Crystal; Symmetry; Case; Theory; Remark; Result
orthorhombic titanium disilicide; Fddd, no. 70; Y impurity, chemical potentials bounded by the elemental phases or spontaneous vacancy formation, competing compounds not considered; optB86b-vdW on r2SCAN geometries; "the same calculation in r2SCAN missed its lab check; this route is in doubt"; "equilibrium activation energy for diffusion by the Ti vacancy mechanism, relative to its most stable site (Ti-rich limit) 8.07 eV; activation energy for Ti-vacancy-mediated diffusion at equilibrium under Si-rich conditions, referenced to the most stable site 5.74 eV"
cubic titanium carbide; Fm-3m, no. 225; Ir impurity, chemical potentials bounded by the elemental phases or spontaneous vacancy formation, competing compounds not considered; optB86b-vdW on r2SCAN geometries; the same calculation in r2SCAN missed its lab check; "equilibrium activation energy for diffusion by the Ti vacancy mechanism, relative to its most stable site (Ti-rich limit) 10.90 eV; activation energy for C-vacancy-mediated diffusion at equilibrium under Ti-rich conditions, referenced to the most stable site 4.32 eV; activation energy for Ti-vacancy-mediated diffusion at equilibrium under C-rich conditions, referenced to the most stable site 10.04 eV; equilibrium activation energy for diffusion by the C vacancy mechanism, relative to its most stable site (C-rich limit) 6.90 eV"
hexagonal titanium diboride; P6/mmm, no. 191; Zn impurity, chemical potentials bounded by the elemental phases or spontaneous vacancy formation, competing compounds not considered; r2SCAN; "this method missed its lab check; may not be converged with the cell's size; this route is in doubt"; "equilibrium activation energy for diffusion by the Ti vacancy mechanism, relative to its most stable site (Ti-rich limit) 12.99 eV; activation energy for Ti-vacancy-mediated diffusion at equilibrium under B-rich conditions, referenced to the most stable site 6.99 eV"
cubic titanium nitride; Fm-3m, no. 225; K impurity, chemical potentials bounded by the elemental phases or spontaneous vacancy formation, competing compounds not considered; optB86b-vdW on r2SCAN geometries; the same calculation in r2SCAN missed its lab check; "equilibrium activation energy for diffusion by the Ti vacancy mechanism, relative to its most stable site (Ti-rich limit) 6.12 eV; activation energy for Ti-vacancy-mediated diffusion at equilibrium under N-rich conditions, referenced to the most stable site 3.60 eV"